compound	symmetry	method	remark	E(lowest non-FM order) − E(FM) [meV per magnetic atom]
LiFeO2	P21	r2SCAN+U	-	-262
FeInO3	R3m	r2SCAN+U	-	-198
Cd$_{2}$Mn$_{5}$Fe$_{2}$S$_{10}$	C2	r2SCAN+rVV10	-	-303
Rb$_{2}$NiFeCl$_{6}$	P4/mmm	r2SCAN+U+rVV10	-	-100
MnBeB	Cmcm	DFT (r2SCAN)	-	-3
Na2UF6	P-3, trigonal	r2SCAN+U	the magnetic order is undecided	-0.4
AgHgCl4	P21/c	r2SCAN+rVV10	the magnetic order is undecided	-2.6
MnRuSb	P4/nmm	DFT (r2SCAN)	-	39
MnSnO4	P2/c	r2SCAN+U	-	-2
Cs2LiCr3F10	C2/m	r2SCAN+U	the magnetic order is undecided	-103.6
CsMn$_{2}$N$_{2}$	I4/mmm	DFT (r2SCAN)	-	-312
NaMnF$_{4}$	P2/c	DFT (r2SCAN)	the magnetic order is undecided	0.0